Computed values

Formula & Symmetry & Functional & Mean interband ε2 from 800 to 2500 nm \\
\hline
La$_4$InTe$_2$Se & P2/m, no. 10 & r2SCAN+rVV10 & 18 \\
BaRh$_6$Ge$_3$Si & P-6m2, no. 187 & r²SCAN & 35 \\
SmRu$_4$Sn$_6$ & I-42m, no. 121 & r²SCAN & 15 \\
Ag$_2$Au$_7$Ge$_2$ & Immm, no. 71 & r²SCAN & 53 \\
MoPd$_2$Si$_3$ & Pmc2$_1$, no. 26 & r²SCAN & 15 \\
Y3IrAl3SnGe & P-6 & r²SCAN & 11 \\
CaCu$_2$Ge$_2$ & I4/mmm, no. 139 & r²SCAN & 14 \\
SmIr2B2 & Fddd & r²SCAN & 18 \\
YbPdSb & Pnma, no. 62 & r²SCAN & 20 \\
TiPtCu$_2$Zn & P2$_1$/m, no. 11 & r²SCAN & 35 \\
Ta$_4$CoNi & I422, no. 97 & r²SCAN & 50 \\
Zr$_2$GaN & P6$_3$/mmc, no. 194 & r²SCAN & 26 \\
In2Se & I41/amd & r2SCAN+rVV10 & 21 \\
HoCoGa$_5$ & P4/mmm, no. 123 & r²SCAN & 29 \\
TaCoAl$_2$ & P4/mmm, no. 123 & r²SCAN & 38 \\
Sc$_6$Rh$_5$Sn & Immm, no. 71 & r²SCAN & 41 \\
LaZn$_2$As$_2$ & P-3m1, no. 164 & r²SCAN & 9.4 \\
ZrVW & Imma, no. 74 & r²SCAN & 45 \\
Zr$_4$RhCd & P4/mmm, no. 123 & r²SCAN & 36 \\
Ni$_2$ZnP & Pnma, no. 62 & r²SCAN & 33 \\
Zr2Ta2Ru & I4/mmm & r²SCAN & 42 \\
YScAs2 & P4/mmm & r²SCAN & 7.4 \\
Y$_2$ScP$_2$ & P4/mbm, no. 127 & r²SCAN & 11 \\
Zr$_3$Se & Pnma, no. 62 & r²SCAN & 38 \\